{"compound": "InAg2AsSe4", "space_group": "P1, triclinic", "method": "r2SCAN+rVV10 shifted to the HSE06 gap", "principal refractive index at 589 nm (15° from a)": 3.84, "n (λ = 589 nm, E at 31° to b)": 4.62, "refractive index at 589 nm at 37° to the c axis": 4.69}
{"compound": "NpScK2S4", "space_group": "P2/m, monoclinic", "method": "r2SCAN+rVV10 shifted to the HSE06 gap", "index of refraction at 589 nm for light polarized perpendicular to the ab-plane": 2.21, "refractive index n along [010] at λ = 589 nm": 3.06, "RI at 589 nm (along a)": 3.23}
{"compound": "CaAg2TiS4", "space_group": "I-42m", "method": "r2SCAN shifted to the HSE06 gap", "refractive index perpendicular to the c axis at 589 nm": 2.71, "index of refraction along c at a wavelength of 589 nm": 2.82}
{"compound": "CaMgSn", "space_group": "P4/nmm", "method": "r2SCAN shifted to the HSE06 gap", "refractive index perpendicular to the c axis at 589 nm": 5.16, "index of refraction along c at a wavelength of 589 nm": 6.57}
{"compound": "RbPbI2F", "space_group": "P4/mmm", "method": "r2SCAN+rVV10 shifted to the HSE06 gap", "refractive index perpendicular to the c axis at 589 nm": 2.73, "index of refraction along c at a wavelength of 589 nm": 1.85}
{"compound": "SmKF4", "space_group": "Pnma, orthorhombic", "method": "r2SCAN shifted to the HSE06 gap", "RI at 589 nm (along a)": 1.52, "refractive index n along [010] at λ = 589 nm": 1.53, "index of refraction along c at a wavelength of 589 nm": 1.52}
{"compound": "ScLa2SbO7", "space_group": "Imma, orthorhombic", "method": "r2SCAN shifted to the HSE06 gap", "RI at 589 nm (along a)": 2.03, "refractive index n along [010] at λ = 589 nm": 2.01, "index of refraction along c at a wavelength of 589 nm": 2.02}
{"compound": "C10H12MnN2O6", "space_group": "C2/c, monoclinic", "method": "r2SCAN+rVV10 shifted to the HSE06 gap", "refractive index (589 nm, nearly ⊥ bc plane)": 1.58, "refractive index n along [010] at λ = 589 nm": 1.71, "refractive index at 589 nm at 10° to the c axis": 1.77}